Computed values

Formula & Symmetry & Case & Functional & Remark & Surface energy [J/m2] \\
\hline
NiCo$_3$Fe$_3$ (110) & I4mm & 5.2 Å slab & PET-OMat-S (machine-learned potential) & - & 2.53 \\
In$_2$PdZr (010) & Cmcm & 10.4 Å slab & HSE06 hybrid DFT & doubtful: it includes the strain energy of another functional's geometry & 1.19 \\